transition-state theory on RPBE//r2SCAN+rVV10 run on α-cristobalite SiO2(101) with 4.9 single silanols per nm², reaction O-Zr(NMe2)3* + NH2 → O-Zr(NMe2)2(NMeCH2)* + NH3 (hydrogen abstraction by a radical; following O-H* + Zr(NMe2)4 → O-Zr(NMe2)3* + HNMe2; the grafted Zr is bonded to one O and one OH of the surface), 1.63 nm² cell (remark: not checked against measurements; a lower path may exist; depends on whether the radical takes a hydrogen bond; the starting surface has a lower form) finished: log10 of the reaction rate per free site in s⁻¹ from the gas at 1 Torr and 100 °C = 4.1, log10 of the reaction rate per free site in s⁻¹ from the gas at 1 Torr and 200 °C = 4.1, log10 of the reaction rate per free site in s⁻¹ from the gas at 1 Torr and 300 °C = 4.0, log10 of the reaction rate per free site in s⁻¹ from the gas at 1 Torr and 400 °C = 4.0